Calculated properties

Ru/CdZnTe2(001) contact by r²SCAN -> areal energy density of the interface 1.46 J m-2
monoclinic Co2Al9(101)/antifluorite Li2O(111) by r2SCAN+rVV10 (remark: this method failed a lab check: work of separation) -> work of separation 0.93 J m-2
Zr(0001)–ScN(001) (rock salt type) interface by r2SCAN+rVV10 (remark: this method failed its lab check) -> work of separation 2.31 J m-2, W_adh (upper limit 2 × metal surface energy) 2.31 J m-2, Young–Dupré contact angle 79 °
orthorhombic NiSi(001)/hexagonal Ti2AlC(0001) by r2SCAN+rVV10 -> work of separation 4.34 J m-2, shortest interatomic distance across the interface 2.37 Å, contact potential difference V_CPD -0.12 eV
Mg/3C-SiC(110) contact by r2SCAN with HSE06 band edges (remark: this method failed its lab check) -> Φ_Bn 0.66 eV, Φ_Bp 1.56 eV [measured: Mg on SiC (6H): Schottky barrier for electrons 0.33 eV (n-type, C-face, I-V)]
trigonal Ni2In3(0001)/monoclinic As2Te3(001) interface by r2SCAN+rVV10 with HSE06 band edges (remark: this method failed a lab check: a barrier's change between two metals on one substrate) -> Φ_Bn 0.23 eV, Φ_Bp 0.44 eV
cubic CaF2(111)/hexagonal WN(0001) by r2SCAN+rVV10 (remark: this method missed its lab check) -> cross-plane DC dielectric constant of the film 6.93
crystalline Mo3Ru gate on amorphous Al2O3, with 7 O/nm² at the interface by r²SCAN (remark: a learned potential made the glass; this method failed its lab check) -> effective metal work function 4.820 eV